Formula	Space group	Theory	Remark	Result
BaLaAuTe2Se	Cmcm	r2SCAN+rVV10 shifted to the HSE06 gap	-	calculated energy difference ΔE (absorption onset minus band gap) 0.49 eV; direct optical absorption onset E<sub>onset</sub> at 10 μm⁻¹ 2.53 eV; absorption coefficient at 589 nm from direct transitions 2.0 per μm; ideal solar cell efficiency for a 0.5 μm thick absorber with direct absorption only 17.1 %
Ba6RhPd	C2/m	r2SCAN+rVV10	-	modulus of rigidity 8.1 GPa; Young's modulus 20.2 GPa; Poisson's ratio 0.24; theoretical density 4.47 g/cm³; bulk modulus B 12.3 GPa; universal elastic anisotropy (A<sub>U</sub>) 0.54
Cu<sub>6</sub>ZnGa<sub>2</sub>	C2/m	r²SCAN	-	R at λ = 450 nm 58 %; R at λ = 550 nm 64 %; R at λ = 633 nm 69 %; R at λ = 650 nm 71 %
Ni<sub>6</sub>IrCu	P4/mmm	r²SCAN	-	ΔE<sub>f</sub> 0.02 eV/atom
SrMg<sub>5</sub>Au<sub>3</sub>	Cmcm	r²SCAN	-	main component V<sub>zz</sub> of the EFG tensor at Sr 3.08 ×10²¹ V/m²; electric field gradient asymmetry η at the strontium nucleus 0.10; magnitude of e²qQ/h at the Sr site 22.7 MHz; position of the highest-frequency peak in the strontium NQR spectrum 3.78 MHz
CsMgPdF<sub>5</sub>	Imma	r2SCAN shifted to the HSE06 gap	-	refractive index along the a axis at 589 nm 1.56; n<sub>b</sub>(589 nm) 1.60; index of refraction along c at a wavelength of 589 nm 1.60
Cr3CN	Cmcm	r²SCAN	metallic, and in good metals electrons carry most of the heat	ratio of bulk modulus to shear modulus 1.60; v<sub>l</sub> 7.21 km s⁻¹; transverse sound velocity 4.21 km s⁻¹; average sound speed v<sub>avg</sub> 4.67 km s⁻¹; T<sub>Debye</sub> 656 K; minimum lattice thermal conductivity 1.9 W/(m·K)
YMgInSn	Pmmm	r²SCAN	-	interband ε<sub>2</sub> at 0.5 eV 44; interband ε<sub>2</sub> at 0.75 eV 27; interband ε<sub>2</sub> at 1 eV 25; interband ε<sub>2</sub> at 1.25 eV 23; interband ε<sub>2</sub> at 1.5 eV 33; interband ε<sub>2</sub> at 2 eV 21
BiCdSe2Br	Pnma	r2SCAN+rVV10	-	main component V<sub>zz</sub> of the EFG tensor at Br -16.3 ×10²¹ V/m²; electric field gradient asymmetry η at the bromine nucleus 0.28; magnitude of e²qQ/h at the Br site 122 MHz; position of the highest-frequency peak in the bromine NQR spectrum 61.6 MHz
Hf<sub>3</sub>Mn<sub>2</sub>In	P4/mmm	r²SCAN	-	L* 78; CIELAB red-green coordinate a* -2; CIELAB b* -1; chroma C* 2
ScPuBr<sub>4</sub>	P-1	r2SCAN+rVV10	-	conduction-band mass along the layers 1.0 m_e; DOS effective mass m<sub>d</sub>* of the conduction band 1.9 m_e; effective conduction band density of states (300 K) 6.8e+19 cm^-3; E(next same-spin CB) − E(lowest CB) 0.10 eV; m<sub>h</sub>* 6.1 m_e; intralayer hole effective mass 4.0 m_e
Cs2NiPu3O12	R-3m	r²SCAN	-	ab-plane hole mass 2.0 m_e; effective hole mass along the crystallographic c axis 5.0 m_e
Rb<sub>4</sub>ThMo<sub>4</sub>O<sub>16</sub>	C2/c	r²SCAN	-	VB1–VB2 splitting 0.00 eV
TaPdAl	I4mm	r²SCAN	-	L* 78; CIELAB red-green coordinate a* -1; CIELAB b* 3; chroma C* 4
IrBr<sub>2</sub>Cl	C2/m	r2SCAN+rVV10	-	conduction-band mass along the layers 2.0 m_e; DOS effective mass m<sub>d</sub>* of the conduction band 2.7 m_e; effective conduction band density of states (300 K) 1.1e+20 cm^-3; CB1–CB2 separation 0.10 eV; m<sub>h</sub>* 2.7 m_e; intralayer hole effective mass 2.5 m_e
Pd5GeAs	P4/mmm	r²SCAN	-	main component V<sub>zz</sub> of the EFG tensor at Ge -0.27 ×10²¹ V/m²; electric field gradient asymmetry η at the germanium nucleus 0.00; magnitude of e²qQ/h at the Ge site 1.29 MHz; position of the highest-frequency peak in the germanium NQR spectrum 0.216 MHz; main component V<sub>zz</sub> of the EFG tensor at As 0.16 ×10²¹ V/m²; electric field gradient asymmetry η at the arsenic nucleus 0.00
PtAgAu<sub>2</sub>	P4/mmm	r²SCAN	-	maximum ρλ over the transport axes 12.3 ×10⁻¹⁶ Ω m²
NaScAs<sub>2</sub>O<sub>7</sub>	C2	r²SCAN	-	VB1–VB2 splitting 0.13 eV
FeNiAl5	Amm2	r²SCAN	-	atomic volume 13.7 A^3/atom
Rb3Mg2SnF9	P-3m1	r²SCAN	-	VB1–VB2 splitting 2.75 eV
Pd<sub>3</sub>CuAg<sub>2</sub>	Cmmm	r²SCAN	-	400–700 nm absorption cross section per volume of a sphere in water in the small-particle limit 22 μm²/μm³; 700–1350 nm absorption cross section per volume of a sphere in water in the small-particle limit 5.6 μm²/μm³
LaMo2B6	Immm	r²SCAN	-	main component V<sub>zz</sub> of the EFG tensor at La 11.1 ×10²¹ V/m²; electric field gradient asymmetry η at the lanthanum nucleus 0.55; magnitude of e²qQ/h at the La site 55.4 MHz; position of the highest-frequency peak in the lanthanum NQR spectrum 11.5 MHz; main component V<sub>zz</sub> of the EFG tensor at Mo 8.63 ×10²¹ V/m²; electric field gradient asymmetry η at the molybdenum nucleus 0.52
La<sub>3</sub>Rh<sub>4</sub>Ge<sub>2</sub>	C2/m	r²SCAN	-	number of electrons in occupied 4s states per Ge atom 1.3; normalized first moment of the occupied Ge 4s projected density of states about E<sub>F</sub> -9.16 eV; number of electrons in occupied 4p states per Ge atom 2.7; normalized first moment of the occupied Ge 4p projected density of states about E<sub>F</sub> -3.16 eV
V<sub>5</sub>CoIr<sub>4</sub>	P4/mmm	r²SCAN	-	maximum ρλ over the transport axes 31.5 ×10⁻¹⁶ Ω m²; current spin polarisation P 3 %